{"compound": "amorphous As10Te56Se34", "method": "r2SCAN with HSE06's shift", "remark": "a learned potential made the glass", "refractive index at a wavelength of 1550 nm": 4.284}
{"compound": "non-crystalline LaSrOxNy (La:Sr = 56:44, O:N = 77:23)", "method": "r2SCAN", "remark": "a learned potential made the glass", "total dielectric constant (electronic + ionic)": 22.7}
{"compound": "non-crystalline As0.22Te0.17Se0.61", "method": "r2SCAN with HSE06's shift", "remark": "a learned potential made the glass", "refractive index at a wavelength of 1550 nm": 3.218}
{"compound": "non-crystalline Ti0.38Ge0.33Ta0.29O2.145", "method": "r2SCAN+rVV10", "remark": "a learned potential made the glass", "mass per unit volume [g/cm^3]": 4.933, "elastic modulus (E) [GPa]": 72.0, "average cation coordination": 4.89, "mean bond length [angstrom]": 1.869, "energy of formation ΔEf [eV per atom]": -2.68}
{"compound": "amorphous Fe86B14", "method": "r2SCAN", "remark": "a learned potential made the glass", "mass per unit volume [g/cm^3]": 7.448, "mean coordination": 12.4, "mean bond length [angstrom]": 2.507, "energy of formation ΔEf [eV per atom]": 0.0691}
{"compound": "non-crystalline Si0.62B0.21Zr0.17O1.895", "method": "r2SCAN with HSE06's shift", "remark": "a learned potential made the glass", "calculated Tauc band gap [eV]": 5.96, "refractive index at a wavelength of 633 nm": 1.581}
{"compound": "non-crystalline SiOxNy (O:N = 36:64)", "method": "r2SCAN+rVV10", "remark": "a learned potential made the glass", "mass per unit volume [g/cm^3]": 2.898, "elastic modulus (E) [GPa]": 199, "average cation coordination": 4.04, "mean bond length [angstrom]": 1.711, "energy of formation ΔEf [eV per atom]": -1.64}
{"compound": "non-crystalline SiBOxNy (Si:B = 74:26, O:N = 37:63)", "method": "r2SCAN+rVV10", "remark": "a learned potential made the glass", "mass per unit volume [g/cm^3]": 2.675, "elastic modulus (E) [GPa]": 167, "average cation coordination": 3.74, "mean bond length [angstrom]": 1.648, "energy of formation ΔEf [eV per atom]": -1.63}